Computed values

* Mg5Rh6Sn (C2/m), neutral C interstitial, 36-atom cell: HSEsol density of states within about 0.4 eV of the Fermi level 0.257 states/eV per atom
* Pd4Se2Te3S3 (P1): LDA (remark: doubtful: it includes the strain energy of another functional's geometry) energy of mixing from Pd2SeS3 and Pd2SeTe3 in the P21 structure 45.59 meV/atom
* TlZnCl₃ (#9), neutral V_Cl center (site 2 of 3), 30-site supercell, all Δμ = 0 relative to the elemental phases: r2SCAN formation energy 3.60 eV
* GeSi₇C₇Sn (#8), neutral V_Si center (site 4 of 7), 48-atom supercell: PBEsol density of states within about 0.4 eV of the Fermi level 0.104 states/eV per atom
* Cd₅ZnS₅Te (#156): HSE06 calculated widest gap near the Fermi level 0.602 eV, calculated gap between filled and empty levels 0.602 eV
* perovskite cadmium metastannate, Ge_Sn center, 1 of 8 replaced: r2SCAN substitution energy 0.59 eV
* Y₂Ni₄GeSb₃ (#115), Bi_Sb center (4-fold site), 1 of 12 replaced: HSE06 substitution energy 0.97 eV
* ZrPt5As (P4/mmm), neutral Pt interstitial, 28-atom cell: r2SCAN+rVV10 density of states within about 0.4 eV of the Fermi level 0.388 states/eV per atom
* NbPt₉Ga₂ (#123), Si_Ga center, 1 of 4 replaced: r2SCAN+SOC density of states within about 0.4 eV of the Fermi level 0.369 states/eV per atom
* Pd₂AuSe₃ (#164), Bi_Au center, 1 of 6 replaced: r2SCAN+SOC density of states within about 0.4 eV of the Fermi level 0.260 states/eV per atom
* Fr₂Te₃ (#36): PBEsol electron effective mass 0.46 m_e
* YGe2NbO8 (I-4m2), Fe substituting for Ge (site 1 of 2), 1 in 6: WC (remark: doubtful: it includes the strain energy of another functional's geometry) substitution energy 1.46 eV